Simulation summary

crystal & space group & case & functional & remark & ²⁹Si isotropic hf coupling (Axx + Ayy + Azz)/3 [MHz] & ²⁹Si dipolar hyperfine coupling T (A∥ = a_iso + 2T) [MHz] \\
\hline
diamond cubic Si & Fd-3m & Ag on Si's site, charge -2, spin 1/2, about C1 symmetry, nucleus: Si with 4 Si at 2.36 to 2.37 Å, 7.64 Å from the atom with the most spin & r2SCAN on HSE06 geometries & the isotropic part lacks core polarization & -34.1 & -3.39 \\